Calculated properties

* the aqueous cleavage of the Si-Ge bond of SiH(OH)2-GeH3 (a cluster model of SiGe) by OH⁻ with N(CH3)4⁺, 3 further explicit waters, etchant at 1 mol/L, its parts already together, associative path: PBE0-D3(BJ)/SMD//B3LYP-D4 (remark: this method missed its lab check; in ωB97M-V/SMD it lies below a neighboring minimum, so is no barrier from that side) ΔG(isolated reactants → transition state 2) for cleavage of the Si–Ge bond at 25 °C -0.2 kJ/mol
* Si–Ge bond oxidation by peracetic acid in water (Si(OH)3–Ge(GeH3)3 cluster model of SiGe), 3 additional explicit water molecules, 1 M etchant, stepwise oxidation: ωB97M-V/C-PCM//B3LYP-D4 (remark: this method missed its lab check; in ωB97M-V/SMD it lies below a neighboring minimum, so is no barrier from that side) free energy of the hydrogen-transfer transition state TS2 with respect to the isolated reactants at 25 °C 58.9 kJ/mol
* aqueous cleavage of the Si-O bond of SiH2(SiH3)-OH (a cluster model of silicon) by F⁻, with 3 extra explicit water molecules and 1 M etchant, via an associative route: ωB97M-V/C-PCM//B3LYP-D4 (remark: this method missed its lab check; no saddle was found, so a constrained structure stands in for it; in ωB97M-V/SMD it lies below a neighboring minimum, so is no barrier from that side) free-energy change from the separated reactants to the second transition state (Si–O bond scission accompanied by hydrogen transfer) at 25 °C 84.1 kJ/mol
* the aqueous cleavage of the Ga-As bond of Ga(OH)2(H2O)-AsH2 (a cluster model of GaAs) by water, no further explicit waters, etchant at 1 mol/L, hydrolysis: r²SCAN-D4/SMD//B3LYP-D4 (remark: this method missed its lab check; includes the metal's uptake of water; the metal may hold too few waters) ΔG(isolated reactants → transition state 2) for cleavage of the Ga–As bond at 25 °C 28.2 kJ/mol